First-principles data

1. CaTmInCl6 in P-31c: r²SCAN+rVV10 distance to the next valence band 0.37 eV
2. HgNO2 in #14: r²SCAN+rVV10 distance to the next valence band 0.46 eV
3. K2SHI in #11: r²SCAN+rVV10 distance to the next valence band 0.01 eV
4. MgPa2Ca3P6 in #12: r2SCAN distance to the next valence band 0.00 eV
5. MoKRbSe4 in #11: r²SCAN+rVV10 distance to the next valence band 0.01 eV
6. ThCuTlTe3 in #63: r²SCAN+rVV10 distance to the next valence band 0.00 eV
7. C6H18F4O2P2Si in #14: r²SCAN+rVV10 distance to the next valence band 0.00 eV
8. C15H13BrN2O in #4: r²SCAN+rVV10 distance to the next valence band 0.00 eV
9. C4H10BClN2O in #2: r²SCAN+rVV10 distance to the next valence band 0.04 eV
10. BaUON2 in P4/mmm: r2SCAN distance to the next valence band 1.37 eV
11. Ti2ZrCaO7 in #15: r2SCAN distance to the next valence band 0.00 eV
12. La2AsH3 in #12: r2SCAN distance to the next valence band 0.08 eV